First-principles data

[HSE06 on r2SCAN geometries] amorphous InGaZnO4 with a low mass density of 5.24 g cm⁻³, In atom (neighbours O at 2.13, 2.15, 2.15, 2.21 and 2.37 Å; nearest metal Ga at 3.00 Å; 5.47 Å from the defect) at an O vacancy holding one H (charge 0; as H on metal; the missing O was bonded to 2 Ga and 1 Zn; nearest metals Ga at 1.7 Å, Ga at 1.8 Å, Zn at 3.1 Å, Zn at 3.4 Å and In at 3.8 Å) (remark: not checked against measurements; a learned potential made the glass; this method's Ga and In couplings were 30 to 70% too small in two measured radicals; the isotropic part lacks core polarization; this form is never the stable one in HSE06): isotropic ¹¹⁵In hyperfine coupling = 26.2 MHz, principal ¹¹⁵In hyperfine value (smallest in size) = 25.9 MHz, principal ¹¹⁵In hyperfine value (middle in size) = 26.0 MHz, principal ¹¹⁵In hyperfine value (largest in size) = 26.6 MHz
[HSE06 ΔSCF on r2SCAN+rVV10 geometries] α-cristobalite SiO2(101) with 4.9 single silanols per nm², C atom (bonded to 3 C and Mg; one of 2 alike) of intact adsorbed Mg(EtCp)2, coverage 0.61 per nm² (remark: its lab check passed, but had no case like this): core-level C 1s binding energy (from the vacuum level of the adsorbate-free surface, calibrated to one measured line) = 288.89 eV
[LDA on r2SCAN+rVV10 geometries] isolated slab with 2 metal-atom layers built from bulk P21/c HfO2 in the (-111) orientation, uncapped, lattice free to relax in plane, pre-relaxation areas (remark: not checked against measurements): surface energy (mean of both faces) = 1.25 J/m2, energy relative to the bulk monoclinic (P21/c) phase = 850.5 meV per cation, magnitude of the difference between its faces' vacuum levels = 0.00 eV
[PBEsol ΔSCF on r2SCAN+rVV10 geometries] clean Si(100)-p(2×2) surface with asymmetric dimers, Ru atom (bonded to 9 C, and to Si of the surface) of intact adsorbed RuCp2, coverage 0.85 × 10¹⁴ cm⁻² (remark: not checked against measurements; partly dissociated, with a bond stretched by over 18%; less sure for a transition metal in a compound): core-level Ru 3d5/2 binding-energy shift (relative to Ru bonded to 10 C in gaseous RuCp2) = -0.09 eV